| compound | space group | system | method | true compressive stress (at 0.8% compressive strain) [GPa] | true compressive stress (at 2% compressive strain) [GPa] | true compressive stress (at 4% compressive strain) [GPa] | true compressive stress (at 6% compressive strain) [GPa] | true compressive stress (at 8% compressive strain) [GPa] | true compressive stress (at 10% compressive strain) [GPa] |
|---|---|---|---|---|---|---|---|---|---|
| ZrN | Fm-3m | in compression along [100], other stresses relaxed | DFT (PBEsol) | 4.43 | 12.0 | 27.3 | 46.4 | 69.5 | 97.2 |